(0001)-oriented α-Al2O3 with a hydroxylated surface, 15.3 bridge-bonded OH per nm², reaction O-H* + B2H6 → O-B2H5* + H2 (first ligand exchange), 1.37 nm² supercell by ωB97M-V//r2SCAN+rVV10 (remark: not checked against measurements) => E_ads of the unreacted molecule (negative = bound) -0.42 eV, best-site reaction energy including product desorption, from separated reactants to separated products (best of the sites found) -0.90 eV
an O vacancy in amorphous In-Ga oxide (In:Ga = 1:1), 180-atom sample no. 6, Fermi level at the conduction band minimum, against ½O2 by DD-PBE0 (remark: a learned potential made the glass; not checked against measurements) => sum of the lowest formation energy and the long-range migration barrier, charge +2 4.24 eV
C substituting for Si at the coincidence interface of tetragonal MoSi2(110) with β-Si3N4(0001), solute coverage 1 atom per 0.53 nm², 3:1 coincidence cell, 29.9° rotation, Si3N4 strained 3.1% and 2.8% by r2SCAN (remark: not checked against measurements; an idealized interface, with no sites tried inside the Si3N4; the fracture surfaces are metastable) => substitutional-solute segregation energy to the MoSi2 fracture surface from bulk MoSi2 (negative for favorable segregation) -1.60 eV
nickel monoaluminide (space group #221), Rh_Al by r2SCAN + defect scattering theory (remark: not checked against measurements) => residual resistivity increase per at.% of defects, dilute limit 8.28 μΩ cm per at.%
gaseous ReO2, name: rhenium dioxide by CCSD(T)//ωB97X-D3(BJ) => vertical ionisation energy (VIE) 9.66 eV
In-Ga-Zn oxide (amorphous, 3:1:2 metal atomic ratio), Ga atom (bonded to 5 O; to 4 O without the defect; 2.45 Å from the defect) at an O vacancy holding two H (charge +2; as one H on metal and a hydroxyl; the missing O was bonded to 2 In and 1 Ga; nearest metals In at 2.1 Å, In at 2.4 Å, Ga at 2.4 Å, Ga at 3.2 Å and Zn at 3.5 Å) by r2SCAN (remark: such values missed their lab check; a learned potential made the glass) => ⁷¹Ga QCC (C_Q) -18.3 MHz, electric field gradient asymmetry parameter 0.59
α-quartz silica, (Al_Si + N_O) complex, charge +1, spin 1/2, about C1 symmetry, nucleus: Si with 4 O at 1.58 to 1.73 Å, 2.84 Å from the atom with the most spin by r2SCAN on HSE06 geometries (remark: the isotropic part lacks core polarization) => ²⁹Si isotropic hyperfine coupling constant 9.05 MHz, ²⁹Si anisotropic HFCC A_aniso (A∥ = A_iso + 2A_aniso) -0.45 MHz
zincblende GaN with 20.8% B cation substitution, zero pressure, one Ga38B10N48 SQS by PBEsol (remark: not checked against measurements) => lattice parameter a 4.318 angstrom
pristine TiN(100), reaction [CH3O]* + Ru(PhEt)(Et-chd) → [CH3O]Ru(PhEt)* + Et-chd (Ru(PhEt)(Et-chd) = (1-ethyl-1,4-cyclohexadiene)(ethylbenzene)ruthenium) at a full inhibitor layer of trimethoxy(propyl)silane (bound by Si(nPr)(OMe)3 → SiC5H13O2* + CH3O*; 1.7 per nm²), surface cell area 1.78 nm² by optB88-vdW//r2SCAN+rVV10 (remark: not checked against measurements; a spectator ligand has slipped on or left its metal) => reaction energy with the products still adsorbed, referenced to the separated reactants -0.33 eV
N2H4* → NH2NH* + H* on Ru(0001) already carrying 5.9 × 10¹⁴ NH/cm², supercell area of 1.02 nm² by harmonic transition-state theory on r2SCAN+rVV10//rev-vdW-DF2 (remark: the same calculation in rev-vdW-DF2 missed its lab check on clean surfaces' barriers; any barrier to entering the layer is left out) => log10(reaction probability per collision from the gas) at 300 °C, site blocking by the layer ignored 0.0
gaseous Rh(O2CH)2⁺, singlet, cation of: bis(formato)rhodium by ωB97X-D3(BJ) (remark: a ground state's spin is unsure) => Hirshfeld partial charge on rhodium 0.87 e, Hirshfeld charge on each formato ligand 0.06 e
gaseous InH(OtBu), name: (tert-butoxo)hydridoindium by binary-encounter-Bethe (BEB) theory on Hartree-Fock orbitals with an ωB97M-V threshold (remark: not checked against measurements) => electron-impact ionization rate constant (Maxwellian EEDF, Te = 2 eV) 5.1e-16 m³/s, electron-impact ionization rate constant (Maxwellian EEDF, Te = 3 eV) 3.5e-15 m³/s, electron-impact ionization rate constant (Maxwellian EEDF, Te = 5 eV) 2.1e-14 m³/s, electron-impact ionization rate constant (Maxwellian EEDF, Te = 10 eV) 1.1e-13 m³/s
(010) surface of fluorinated β-Ga2O3, 11.6 F atoms/nm², ligand transfer F* + AlCl(CH3)2 → Cl* + AlF(CH3)2, which hands Cl to a top Ga atom (originally bonded to 3 F and 2 O; already with 2 Cl in place of as many F), 1.37 nm² supercell by transition-state theory on HSE06-D3(BJ)//r2SCAN+rVV10 (remark: r2SCAN+rVV10 missed its lab check on barriers; a higher saddle may lie on the way; the products lie above the transition state; the surface is metastable, as it has a lower form) => log10 of the first-order rate constant in s⁻¹ for reaction of the adsorbed reactant at 150 °C 2.2, log10 of the first-order rate constant in s⁻¹ for reaction of the adsorbed reactant at 250 °C 4.1, log10 of the first-order rate constant in s⁻¹ for reaction of the adsorbed reactant at 350 °C 5.3
Cu(111) surface, no adsorbates or surface termination groups, reaction MoCl4* → MoCl3* + Cl* (further dissociation; following MoCl5 → MoCl4* + Cl*; the grafted Mo is bonded to three Cu of the surface), 0.88 nm² supercell by r2SCAN+rVV10 => ΔE_ZPE of the reaction -0.01 eV
single N-for-O substitution in a low-density model of amorphous InGaZnO4 at 5.24 g/cm³, O site with bonds to Ga (1.80, 1.87 Å) and Zn (1.95 Å) before defect formation, εF at the CBM, μ = ½E(N2) and ½E(O2) by HISS (remark: a learned potential made the glass; not checked against measurements, and a related check on crystals missed; one site in one model) => formation energy at charge +1 6.75 eV, formation energy at charge -1 3.92 eV
gas-phase GeCl3(OSiH3) fragmenting into GeCl2(OSiH3) and atomic chlorine by B2GP-PLYP-D3(BJ)//ωB97X-D3(BJ) (remark: not checked against measurements) => bond dissociation energy at 0 K 3.87 eV
amorphous HfO2 sandwiched between TiN(001) electrodes with 5.2 additional O atoms/nm², Hf atom (bonded to 5 O at 2.00 to 2.14 Å and 1 F at 2.06 Å; bonded to the added F; 3.1 Å into the amorphous HfO2 from the electrode's outer plane) at interstitial F (2.5 Å into the amorphous HfO2 from the electrode's outer plane) in a stack by LAK ΔSCF on r2SCAN geometries (remark: atoms' shifts narrowly missed their lab check; one small model of the interface; the stack has a lower, rebuilt form; includes a wider rearrangement of the stack; atoms move off their sites; the frozen core made Hf's shifts 21% too large in test molecules) => Hf 4f core-level shift relative to the same atom in the defect-free structure -0.23 eV
HF-treated ZnO(10-10) (wurtzite, bare before treatment, 3.0 molecules adsorbed per nm²), removal of one surface atom as H2O(g), 1.34 nm² supercell by RPBE//r2SCAN+rVV10 (remark: not checked against measurements; an upper bound) => energy of removal at the most favourable site found, using surface ligands where any are needed 1.21 eV
gaseous Cu3(C5HF6N2)3 in the saturated vapor over solid Cu3(C5HF6N2)3 (C5HF6N2 has SMILES FC(F)(F)c1cc(C(F)(F)F)[n-]n1), molecular solid, space group: P-1, formula units per primitive cell: 2 by rev-vdW-DF2 (remark: this method missed its lab check on differences between like compounds; melting and decomposition are ignored; this method overstates metal-organics' vapor pressures, on average over tenfold; a very soft mode may overstate the entropy and pressure; this functional's sublimation energies depend on the pseudopotentials) => mole fraction in the saturated vapor at a total pressure of 1 Torr 1
Cr–Pd pair (neutral atoms, isolated), pair energy minus the sum of the isolated-atom energies, lowest state found by scalar-relativistic LDA (remark: not checked against measurements) => two-body interaction energy at 0.25 Å separation 11200.4 eV, two-body interaction energy at 0.3 Å separation 7247.9 eV, two-body interaction energy at 0.35 Å separation 4861.9 eV, two-body interaction energy at 0.4 Å separation 3389.9 eV, two-body interaction energy at 0.45 Å separation 2429.3 eV, two-body interaction energy at 0.5 Å separation 1787.9 eV
oxidation of the Ge–Si bond in Ge(OSiH3)2(SiH3)-SiH3 (a cluster model of native-oxide-covered SiGe) by aqueous H2O2, reactants plus 3 explicit H2O, etchant conc. 1 M, multistep oxidative route by ωB97M-V/C-PCM//B3LYP-D4 (remark: this method missed its lab check; the change with temperature is unreliable; ωB97M-V's barriers for Ge and SiGe are far above those from measured etch rates) => decadic logarithm of the Eyring–Polanyi rate per bond in s⁻¹ at 80 °C with etchant at 1 mol dm⁻³ -3.3
otherwise adsorbate-free Si(001)-2×1 at −3.0% in-plane strain, reaction SiH2* → SiH* + H* (decomposition of an adsorbed fragment; the group's H moves to a surface Si atom that is two bonds from its site) bridging the two atoms of one dimer (Si and Si), 2.22 nm² supercell by r2SCAN+rVV10 (remark: this method missed its lab check on barriers; the path was followed in a higher electronic state) => activation energy barrier (Ea) 1.07 eV, backward reaction barrier 0.94 eV
Br atom elimination from CFClBrI upon gas-phase electron capture to leave the CFClI⁻ anion by PBE0-D3(BJ)//ωB97X-D3(BJ) (remark: not checked against measurements) => 0 K thermochemical threshold energy 0.25 eV
gaseous LiCl, name: lithium chloride by r2SCAN-D4//ωB97X-D3(BJ) (remark: not checked against measurements) => vertical ionisation energy (VIE) 9.97 eV, adiabatic ionisation potential (AIP) 9.65 eV, vertical electron affinity 0.57 eV, vertical detachment energy (VDE) of the anion 0.64 eV